DFT results

DFT-HSE06 gives Ni3Pt5Si4 in C2 a calculated band gap of 0.0 eV.
HSE06+D3 predicts that n-butane (C4H10) has a calculated band gap of 8.5 eV.
Experimentally, unstrained ZrB12 (Fm-3m) has a band gap of 0 eV (a metal, no gap). DFT-HSE06 predicts that zirconium dodecaboride (ZrB12) in Fm-3m (under biaxial strain of +1% in the (001) plane) has a calculated band gap of 0.0 eV.
DFT-r2SCAN predicts that YNbCN in P-6m2 has a calculated band gap of 0.0 eV.
r²SCAN-L predicts that CaGePt2Zn in P4/nmm has a calculated band gap of 0.0 eV.
GW (G0W0@HSE06) predicts that HfSi5N8 in I-4 (+2% biaxial strain in the (001) plane) has a calculated band gap of 5.1 eV.
PBE0 gives ZnWO4 in I41/a a calculated band gap of 4.1 eV.
In experiments on unstrained Y2C3 (Pu2C3 type, I-43d), the band gap is 0 eV (a metal, no gap). TM predicts that Pu2C3-type yttrium sesquicarbide (+2.4% [001] uniaxial strain) has a calculated band gap of 0.0 eV.